[transition-state theory on rev-vdW-DF2//r²SCAN+rVV10] bare Ru(0001), reaction Al(iBu)3 → AlC4H9* + C4H9* + C4H9* (in which further bonds part too; Al(iBu)3 = triisobutylaluminium), 1.57 nm² cell, gas at 10 Pa (remark: this method missed its lab check on sticking probabilities; an upper limit; no saddle was found; other bonds change too): log10 of the net rate per site in s⁻¹ at 150 °C, for this reaction in the absence of competing ones = 4.3, log10 of the net rate per site in s⁻¹ at 250 °C, for this reaction in the absence of competing ones = 4.2, log10 of the net rate per site in s⁻¹ at 350 °C, for this reaction in the absence of competing ones = 4.2, log10 of the net rate per site in s⁻¹ at 450 °C, for this reaction in the absence of competing ones = 4.1
[transition-state theory on HSE06-D3(BJ)//r²SCAN+rVV10] methylated a-SiO2 representing SiOCH, with surface densities of 2.8 nm⁻² for Si-CH3 and 1.4 nm⁻² for OH, reaction O-H* + AlMe3 → O-AlMe2* + CH4 (AlMe3 = trimethylaluminium), supercell area 1.45 nm², p_gas = 10 Pa (remark: r2SCAN+rVV10 missed its lab check on sticking probabilities; one patch of a glass that a learned potential made; the slab may have a lower form): log10 of the net rate per site in s⁻¹ at 150 °C, for this reaction in the absence of competing ones = 4.5, log10 of the net rate per site in s⁻¹ at 250 °C, for this reaction in the absence of competing ones = 4.4, log10 of the net rate per site in s⁻¹ at 350 °C, for this reaction in the absence of competing ones = 4.0, log10 of the net rate per site in s⁻¹ at 450 °C, for this reaction in the absence of competing ones = 3.5
[transition-state theory on r²SCAN+rVV10] β-Si3N4(0001) surface with OH and NH densities of 6.0 and 6.0 nm⁻², respectively, reaction OH* + EtOH → OEt* + H2O (EtOH = ethanol), supercell area 1.50 nm², p_gas = 10 Pa (remark: this method missed its lab check on sticking probabilities; the slab has a lower form): log10 of the net rate per site in s⁻¹ at 150 °C, for this reaction in the absence of competing ones = -17.0, log10 of the net rate per site in s⁻¹ at 250 °C, for this reaction in the absence of competing ones = -13.8, log10 of the net rate per site in s⁻¹ at 350 °C, for this reaction in the absence of competing ones = -11.7, log10 of the net rate per site in s⁻¹ at 450 °C, for this reaction in the absence of competing ones = -10.1
[transition-state theory on r²SCAN+rVV10] amorphous Al2O3 surface with an OH density of 7.2 nm⁻², reaction O-H* + Hf(NMe2)4 → O-Hf(NMe2)3* + HNMe2 (Hf(NMe2)4 = tetrakis(dimethylamido)hafnium) at a full inhibitor layer of bis(dimethylamino)dimethylsilane (bound by SiMe2(NMe2)2 + H* → SiC4H12N* + C2H7N; 1.8 per nm²), less one molecule per cell,, supercell area 1.11 nm², p_gas = 10 Pa (remark: not checked against measurements; crowded by its periodic images; one patch of a glass that a learned potential made; other bonds change too; the slab has a lower form; with estimated vibrations): log10 of the net rate per site in s⁻¹ at 150 °C, for this reaction in the absence of competing ones = 4.1, log10 of the net rate per site in s⁻¹ at 250 °C, for this reaction in the absence of competing ones = 4.1, log10 of the net rate per site in s⁻¹ at 350 °C, for this reaction in the absence of competing ones = 4.0